{"formula": "H_i near the interface between amorphous SiO2 and β-Ga2O3(-201)", "case": "5.2 Å into the β-Ga2O3 from interface 1, bonded to 1 O at charge +1, bonded to 1 Ga at charge -1", "xc": "HISS", "remark": "one site in one model; its depth differs with its charge; the same calculation in HSE06 missed its lab check", "thermodynamic transition level ε(+1/-1) relative to the β-Ga2O3 VBM [eV]": 4.76}